Computed values

Q: What does hybrid DFT (HSE06) give for La2MgNiO6 (space group R-3)?
A: The computed smallest direct band-gap energy Eg,dir is 2.96 eV.